DFT results

We ran HSE06 on r2SCAN geometries on an In atom (bonded to 5 O; to 6 O without the defect; 3.69 Å from the defect) at an O vacancy holding two H (charge +2; as one H on metal and a hydroxyl; the missing O was bonded to 3 In; nearest metals In at 2.1 Å, In at 2.1 Å, In at 2.2 Å, In at 3.0 Å and In at 3.5 Å) in amorphous indium gallium zinc oxide with an atomic ratio of In:Ga:Zn = 4:1:1 (remark: such values missed their lab check, which had only other elements; a learned potential made the glass; the structure isn't a minimum in HSE06; the sign means little, as η is near 1) and found that its indium-115 quadrupolar coupling C_Q is -222 MHz. We ran HSE06 on r2SCAN geometries on an In atom (bonded to 5 O at 2.07 to 2.24 Å) in amorphous indium-zinc oxide (5:1 In:Zn) (no defects, quench #6) (remark: such values missed their lab check, which had only other elements; a learned potential made the glass) and found that its indium-115 quadrupolar coupling C_Q is 339 MHz. When an In atom (bonded to 6 O at 2.09 to 2.55 Å) in amorphous indium-zinc oxide (2:1 In:Zn) (no defects, quench #6) is calculated with r2SCAN (remark: such values missed their lab check, which had only other elements; a learned potential made the glass; the sign means little, as η is near 1), the indium-115 quadrupolar coupling C_Q is -245 MHz and the electric-field-gradient (EFG) asymmetry η is 0.95. When an In atom (bonded to 6 O; 2.51 Å from the defect) at interstitial H (charge +1; as a hydroxyl; nearest metals In at 2.5 Å, In at 2.5 Å, In at 2.6 Å, In at 2.9 Å and Ga at 3.0 Å) in amorphous In-Ga oxide (In:Ga = 2:1) is calculated with LAK on r2SCAN geometries (remark: such values missed their lab check, which had only other elements; a learned potential made the glass), the indium-115 quadrupolar coupling C_Q is -73 MHz. When an In atom (bonded to 6 O at 2.11 to 2.59 Å) in non-crystalline In₂O₃ (no defects, quench #5) is calculated with HSE06 on r2SCAN geometries (remark: such values missed their lab check, which had only other elements; a learned potential made the glass), the indium-115 quadrupolar coupling C_Q is -223 MHz.